Calculated properties

DFT (PBEsol) predicts that a zinc atom occupying a copper lattice site in RbCuTe [#129] (under +1% of biaxial strain in the (001) plane, 1 in 8) (remark: doubtful: it includes the strain energy of another functional's geometry) has a substitution energy of 0.08 eV.
LAK predicts that a manganese atom occupying a tin lattice site in SnGe5 [#156] (1 in 4) (remark: doubtful: it includes the strain energy of another functional's geometry) has a substitution energy of 0.95 eV.
DFT (PBE) predicts that Zn substituting for Pd in SrPd2As2 [P2/m] (1 in 12) has a substitution energy of 0.41 eV.
PET-MAD-S 1.6 (machine-learned potential) gives an iodine atom occupying a selenium lattice site (site 2 of 3) in Ti2SSe3 [#156] (1 in 12) (remark: doubtful: it includes the strain energy of another functional's geometry) a substitution energy of 0.29 eV.
SevenNet-0 (machine-learned potential) predicts that a gold atom occupying a cadmium lattice site in defect chalcopyrite CdAl2Te4 [#82] (1 in 5) has a substitution energy of 0.67 eV.
DFT-LDA gives an antimony atom occupying a magnesium lattice site in PbMgSe2 [#166] (1 in 7) (remark: doubtful: it includes the strain energy of another functional's geometry) a substitution energy of 2.92 eV.
rev-vdW-DF2 predicts that an aluminum atom occupying a germanium lattice site (site 1 of 2) in Ge3SiO8 [#12] (1 in 9) (remark: doubtful: it includes the strain energy of another functional's geometry) has a substitution energy of -2.52 eV.
DFT (PBE) predicts that an oxygen atom occupying a nitrogen lattice site in Ta6CN2 [#162] (1 in 6) has a substitution energy of -0.43 eV.